DFT results

When Tl2PbIn2S5 [Cm, no. 8] is calculated with r2SCAN, the density ρ is 6.51 g/cm³ and the cohesive energy of the solid is 3.32 eV/atom.
We ran r2SCAN on KZnGa3P4 [R3m, no. 160] and found that its density ρ is 3.78 g/cm³, its energy relative to competing phases is 41 meV/atom and its cohesive energy of the solid is 3.22 eV/atom.
When rocksalt cesium hydride [Fm-3m, no. 225] is calculated with r2SCAN, the density ρ is 3.42 g/cm³, the energy relative to competing phases is -69 meV/atom and the cohesive energy of the solid is 1.77 eV/atom. Measurements on CsH (Fm-3m) find a density of 3.42 g/cm³ (rock salt, direct determination) and a cohesive energy of 82 kcal/mol (atomization energy per formula unit).
When GeAsSe [P-3m1, no. 164] is calculated with r2SCAN+rVV10, the density ρ is 5.50 g/cm³, the cohesive energy of the solid is 3.43 eV/atom and the density of states at the Fermi level is 0.029 per eV per atom. In the lab, GeAsSe (orthorhombic) shows a density of 5.03 g/cm³ (calculated from X-ray cell).
When Er7Ir2Se2 [Imm2] is calculated with r2SCAN, the density ρ is 10.77 g/cm³, the energy relative to competing phases is -1 meV/atom and the density of states at the Fermi level is 0.49 per eV per atom.
When Pr2Sc3S6 [C2/m, no. 12] is calculated with r2SCAN+rVV10, the density ρ is 4.20 g/cm³, the energy relative to competing phases is 33 meV/atom and the density of states at the Fermi level is 0.43 per eV per atom.
We ran r2SCAN+U on NbMoO5 [Cm] and found that its density ρ is 4.59 g/cm³ and its energy relative to competing phases is 27 meV/atom.
We ran r2SCAN on Zn2SiO4 [Pc] and found that its density ρ is 4.30 g/cm³, its energy relative to competing phases is 53 meV/atom and its cohesive energy of the solid is 4.92 eV/atom. In the lab, Zn2SiO4 (willemite, R-3) shows a density of 4 g/cm³ (specific gravity).
We ran r2SCAN on Zn2PtO4 [P4122] and found that its density ρ is 8.31 g/cm³, its energy relative to competing phases is -30 meV/atom and its cohesive energy of the solid is 4.09 eV/atom.
When Ca2GeSe3 [Immm, no. 71] is calculated with r2SCAN+rVV10, the density ρ is 4.36 g/cm³ and the cohesive energy of the solid is 4.34 eV/atom.
We ran r2SCAN on ZnIn4Bi2 [I4/mmm, no. 139] and found that its density ρ is 7.98 g/cm³, its energy relative to competing phases is 67 meV/atom, its cohesive energy of the solid is 2.22 eV/atom and its density of states at the Fermi level is 0.36 per eV per atom.
We ran r2SCAN on Pt6SbS11 [P2/m, no. 10] and found that its density ρ is 7.17 g/cm³, its energy relative to competing phases is 33 meV/atom and its cohesive energy of the solid is 4.26 eV/atom.